Simulation summary

r²SCAN gives the (301) surface of tetragonal Pt4Cu5 (space group I4/mmm, tetragonal) a r²SCAN adsorption energy of C of 2.061 eV, a r²SCAN adsorption energy of CH3 of 0.37 eV and a r²SCAN adsorption energy difference ΔE_C − ΔE_CH3 of 1.69 eV. r²SCAN predicts that the (3-2-12) surface of rhombohedral Pt3Cu4 (space group R-3, rhombohedral) has a r²SCAN adsorption energy of C of 1.826 eV, a r²SCAN adsorption energy of CH3 of 0.42 eV and a r²SCAN adsorption energy difference ΔE_C − ΔE_CH3 of 1.41 eV. r²SCAN gives the (10-10) surface of hexagonal NdPdAs (space group P6_3/mmc, hexagonal) (slab: large) a r²SCAN adsorption energy of C of 3.202 eV. r²SCAN predicts that the (11-20) surface of hexagonal Sr2Pt7Al12 (space group P-6, hexagonal) (slab: large) has a r²SCAN adsorption energy of C of 3.065 eV. r²SCAN gives the (100) surface of orthorhombic LuCoAl (space group Amm2, orthorhombic) a r²SCAN adsorption energy of C of 1.868 eV, a r²SCAN adsorption energy of CH3 of 0.65 eV and a r²SCAN adsorption energy difference ΔE_C − ΔE_CH3 of 1.22 eV. r²SCAN gives the (111) surface of L12 NdPt3 a r²SCAN adsorption energy of C of 1.234 eV, a r²SCAN adsorption energy of CH3 of 0.06 eV and a r²SCAN adsorption energy difference ΔE_C − ΔE_CH3 of 1.17 eV. r²SCAN predicts that the (10-11) surface of Sr3Pd2 (space group R-3) (slab: large) has a r²SCAN adsorption energy of C of 3.34 eV, a r²SCAN adsorption energy of O of -2.18 eV and an E_ads(C) − E_ads(O) (r2SCAN) of 5.522 eV. r²SCAN predicts that the (010) surface of orthorhombic Pd2S (space group Cmcm, orthorhombic) (slab: large) has a r²SCAN adsorption energy of C of 3.327 eV, a r²SCAN adsorption energy of CH3 of 0.89 eV and a r²SCAN adsorption energy difference ΔE_C − ΔE_CH3 of 2.44 eV. r²SCAN predicts that the (10-10) surface of hexagonal LaPd2Ga3 (space group P6/mmm, hexagonal) has a r²SCAN adsorption energy of C of 2.694 eV, a r²SCAN adsorption energy of CH3 of 0.43 eV and a r²SCAN adsorption energy difference ΔE_C − ΔE_CH3 of 2.26 eV. r²SCAN gives the (101) surface of tetragonal UCoAs2 (space group P4/nmm, tetragonal) (slab: large) a r²SCAN adsorption energy of C of 2.99 eV. r²SCAN gives the (10-10) surface of hexagonal DyIr3B2 (space group P6/mmm, hexagonal) (slab: large) a r²SCAN adsorption energy of C of 1.46 eV, a r²SCAN adsorption energy of O of -1.95 eV and an E_ads(C) − E_ads(O) (r2SCAN) of 3.406 eV. r²SCAN gives the (210) surface of tetragonal RbPd4S2 (space group P4_2/mnm, tetragonal) (slab: large) a r²SCAN adsorption energy of C of 1.87 eV, a r²SCAN adsorption energy of CH3 of 0.71 eV and a r²SCAN adsorption energy difference ΔE_C − ΔE_CH3 of 1.16 eV. r²SCAN predicts that the (114) surface of tetragonal ThMg2Pd5 (space group I4/mmm, tetragonal) has a r²SCAN adsorption energy of C of 3.249 eV, a r²SCAN adsorption energy of CH3 of 0.71 eV and a r²SCAN adsorption energy difference ΔE_C − ΔE_CH3 of 2.54 eV. r²SCAN predicts that the (110) surface of cubic Pd17Se15 (space group Pm-3m, cubic) has a r²SCAN adsorption energy of C of 3.217 eV, a r²SCAN adsorption energy of CH3 of 0.37 eV and a r²SCAN adsorption energy difference ΔE_C − ΔE_CH3 of 2.85 eV. r²SCAN gives the (110) surface of cubic Sc2RuRh (space group Fm-3m, cubic) a r²SCAN adsorption energy of C of 1.15 eV, a r²SCAN adsorption energy of CH3 of -0.28 eV and a r²SCAN adsorption energy difference ΔE_C − ΔE_CH3 of 1.43 eV. r²SCAN predicts that the (110) surface of orthorhombic Fe4Ni5Zn (space group Pmmm, orthorhombic) (slab: large) has a r²SCAN adsorption energy of C of 2.36 eV, a r²SCAN adsorption energy of O of -0.76 eV and an E_ads(C) − E_ads(O) (r2SCAN) of 3.12 eV.